monoclinic Ti3Hf3CN5 (P2/m, monoclinic); DFT-PBEsol; density of states within about 0.4 eV of the Fermi level: 0.368 states/eV per atom
orthorhombic ordered Cd0.2Hg0.8Te (Imm2, orthorhombic); DFT-r2SCAN; lattice constant a: 4.658 Å; lattice constant b: 23.25 Å; lattice constant c: 6.561 Å; density: 7.258 g/cm³; mean distance to the nearest neighbour: 2.844 Å
tetragonal Pb2KBr5 (I4/mcm, tetragonal); PET-OMat-S (machine-learned potential); lowest optical phonon at the zone centre (negative if imaginary): 19.69 cm⁻¹
In3Al2GaSe4Te2, sheet, +0.75% uniaxial strain along a shortest lattice vector; DFT-PBEsol; transverse strain in the plane: -0.189 %
tetragonal GeBiSbS4 (I-4m2, tetragonal); WC; energy of formation: -0.3 eV per atom
C, sheet; DFT-PBEsol; lattice constant a: 2.461 Å; mean distance to the nearest neighbour: 1.421 Å; height between the outermost atoms: 0.000 Å
cubic TiGe (F-43m, cubic); DFT-PBE; volume: 25 Å³ per atom
LaThW2B8 (Amm2), +0.75% biaxial strain in the (001) plane; DFT-r2SCAN; density of states within about 0.4 eV of the Fermi level: 0.243 states/eV per atom; energy relative to the unstrained cell: 2.003 meV/atom; mean in-plane stress, positive in tension: 3.560 GPa
CoPt2Ni2Si4 (P3m1), +0.5% uniaxial strain along [0001]; DFT (LDA); density of states within about 0.2 eV of the Fermi level: 0.485 states/eV per atom; energy relative to the unstrained cell: 0.216 meV/atom; uniaxial stress, positive in tension: 0.987 GPa
orthorhombic BeCd3S2Se2 (Cmm2, orthorhombic); DFT-PBEsol (remark: doubtful); hole mass (harmonic mean over directions): 0.935 m_e
rhombohedral Nb2CN (R-3m, rhombohedral); DFT-PBEsol; volume: 11 Å³ per atom
Ge3Si (P2/m); DFT-r2SCAN; volume: 22 Å³ per atom
orthorhombic TiNbSi4 (F222, orthorhombic), at 2.5 gigapascals; DFT-PBEsol; density of states within about 0.2 eV of the Fermi level: 0.258 states/eV per atom
trigonal ordered Hg0.5Zn0.5S (P3m1, trigonal), under biaxial strain of -3.6% in the (0001) plane; PBE+U; volume: 22 Å³ per atom
cubic perovskite HfSrS3; LAK; volume: 25 Å³ per atom
SnGe3O8 (C2/m), -0.5% biaxial strain in the (001) plane; DFT-PBE; longest distance from O to its first shell of neighbours: 2.081 Å; strain normal to the (001) plane: 0.575 %